Calculated properties

We ran r²SCAN on Lu3YAl4O12 (Pm) and found that its atomic volume is 10.0 Å3/atom. When Ba2O6PdW (Fm-3m, no. 225) is calculated with r²SCAN, the maximum local moment m_max is 1.27 Bohr magnetons, the saturation magnetic polarisation Js is 0.00 T and the energetic preference for ferromagnetism over the lowest-lying alternative ordering is -98 meV per magnetic atom.